Computed values

DFT (r2SCAN) run on Sn2MnLu in C2/m, #12 finished: ΔHf = -0.22 eV per atom
hybrid DFT (HSE06) run on AlGaAg2S4 in I-4, #82 finished: ΔHf = -0.77 eV per atom
DFT (r2SCAN) run on Be3Mn2B2 in C2/m, #12 finished: ΔHf = -0.30 eV per atom
r2SCAN+U run on BiMn2O6As in Pnma, #62 finished: ΔHf = -1.75 eV per atom
DFT (r2SCAN) run on NpY2S3 in P-3m1, #164 finished: ΔHf = -2.21 eV per atom
DFT (r2SCAN) run on Bi2LaO4Cl in P4/mmm, #123 finished: ΔHf = -2.18 eV per atom
DFT (r2SCAN) run on GaMgPr in P-62m, #189 finished: ΔHf = -0.55 eV per atom
r2SCAN+rVV10 run on ZnTiNb2O8 in P2 finished: ΔHf = -2.85 eV per atom
DFT (r2SCAN) run on Ta3Ti2B6 in Cmmm, #65 finished: ΔHf = -0.94 eV per atom
DFT (r2SCAN) run on Mn2Gd in R-3m, #166 finished: ΔHf = -0.03 eV per atom
r2SCAN+U run on BIT in Cc, #9 finished: ΔHf = -2.32 eV per atom
DFT (r2SCAN) run on MgSnN2 in Pna21 finished: ΔHf = -0.50 eV per atom